Simulation summary

Crystal, Space group, System, Method, Remark, Specific surface energy [J/m2]
NiZnAl4(110) surface, #141, film 4.1 angstroms in thickness, r2SCAN, -, 1.4
Pt8Al, I4/mmm, "(100) surface, 16.5 Å film", SG4, doubtful: it includes the strain energy of another functional's geometry, 2.5
Ta5Mo(010) surface, #65, film 20.8 angstroms in thickness, LDA, doubtful: it includes the strain energy of another functional's geometry, 2.8
ordered Cd0.75Zn0.25Te(110) surface, #26, film 8.6 angstroms in thickness, r2SCAN, -, 0.4
MgAu7Al2(110) surface, #139, film 8.5 angstroms in thickness, vdW-DF3-opt1, doubtful: it includes the strain energy of another functional's geometry, 1.1
Al4CO4(010) surface, #36, film 8.6 angstroms in thickness, optB88-vdW, doubtful: it includes the strain energy of another functional's geometry, 2.8
Ba2LaAu(110) surface, #99, film 13.8 angstroms in thickness, PBEsol, -, 0.5
NiAu6Cu5(001) surface, #71, film 6.0 angstroms in thickness, r2SCAN, -, 1.3
Pd2Te(001) surface, #139, film 4.1 angstroms in thickness, r2SCAN, -, 1.3
Ru2PtAg, R3m, "(11-20) surface, 5.4 Å film", HSE06, doubtful: it includes the strain energy of another functional's geometry, 2.2
Sc2AuGa3, P3m1, "(11-20) surface, 4.3 Å film", HSE06, doubtful: it includes the strain energy of another functional's geometry, 1.4
ordered Mg0.5Zn0.5S0.75Te0.25(010) surface, #8, film 4.0 angstroms in thickness, PBEsol, -, 0.3
WMoGe2, P-6m2, "(11-20) surface, 7.9 Å film", PBEsol, -, 2.4
D023 MgAg3, I4/mmm, "(100) surface, 6.1 Å film", HSE06, doubtful: it includes the strain energy of another functional's geometry, 0.9
Mg2MnGaN4, Pmn21, "(110) surface, 8.5 Å film", r2SCAN, -, 1.4
TaWCr2, Fm-3m, "(110) surface, 6.4 Å film", r²SCAN+rVV10, -, 3.7
Sr2NiCu3Si2(11-20) surface, #156, film 10.2 angstroms in thickness, HSE06, doubtful: it includes the strain energy of another functional's geometry, 1.1
La4AuBr5(010) surface, #12, film 8.1 angstroms in thickness, HSE06, doubtful: it includes the strain energy of another functional's geometry, 0.5
cubic double perovskite Cs2KInCl6(110) surface, -, film 11.5 angstroms in thickness, r²SCAN+SOC, doubtful: it includes the strain energy of another functional's geometry, 0.2
ScZrInGa(110) surface, #99, film 6.5 angstroms in thickness, r2SCAN, -, 1.2
BaSr2Pd2(100) surface, #36, film 8.9 angstroms in thickness, r2SCAN, -, 0.6
wurtzite AlP(11-20) surface, -, film 7.7 angstroms in thickness, LDA, doubtful: it includes the strain energy of another functional's geometry, 1.0
MgScCu2(10-10) surface, #194, film 11.4 angstroms in thickness, PBEsol, -, 1.7
Ti5RuFe4(110) surface, #123, film 8.3 angstroms in thickness, MACE-MPA-0 (machine-learned potential), -, 2.3
ordered In0.5Al0.5Se(010) surface, #2, film 15.1 angstroms in thickness, r2SCAN, doubtful: it includes the strain energy of another functional's geometry, 0.1
BaPtBi(11-20) surface, #194, film 9.4 angstroms in thickness, PET-MAD-S 1.6 (machine-learned potential), -, 0.7
Ba2ThAg2Se5(100) surface, #12, film 19.0 angstroms in thickness, r2SCAN, -, 0.5
ordered Hg0.6Zn0.4Se0.2Te0.8(010) surface, #44, film 8.9 angstroms in thickness, HSE06, -, 0.2
Ag2AlBSe4(100) surface, #82, film 11.5 angstroms in thickness, mBEEF, doubtful: it includes the strain energy of another functional's geometry, 0.6
FeCoPt(100) surface, #44, film 6.6 angstroms in thickness, PBEsol, -, 2.4
Ag3AsS4(100) surface, #121, film 8.4 angstroms in thickness, HSE06, -, 0.3
MgPtAgGa(110) surface, #216, film 8.9 angstroms in thickness, PBEsol, -, 1.0